- CHCOH(ads) on RuAl(110) with Al/Ru termination: r2SCAN+rVV10//rev-vdW-DF2 (remark: the same calculation in rev-vdW-DF2 missed its lab check; the slab's lower magnetic state isn't used) adsorption energy (negative if bound) -3.74 eV, formation energy (against CH4(g), H2O(g) and H2(g)) 2.25 eV
- Ni(CH2CHCH2)2 adsorbed on Al/Ni-terminated NiAl(110) precovered with 2.1 CH3CH(CH2)CH3 per nm², 0.94 nm² cell: rev-vdW-DF2 (remark: this method missed its lab check on clean surfaces) adsorption energy (negative if bound) -0.91 eV, change in adsorption energy from the clean surface (positive if weaker) 0.05 eV
- CH₃CHCH₂ adsorbed on Al-terminated D023-ZrAl₃(110): optB88-vdW//rev-vdW-DF2 (remark: the same calculation in rev-vdW-DF2 missed its lab check) adsorption energy (negative if bound) -1.00 eV, formation energy (against CH4(g) and H2(g)) 1.80 eV
- RuF₅ adsorbed on O-precovered Ru(0001) with 9.8 O atoms per nm², lateral cell area: 1.02 nm²: optB88-vdW//rev-vdW-DF2 (remark: the same calculation in rev-vdW-DF2 missed its lab check on clean surfaces) adsorption energy (negative if bound) -2.29 eV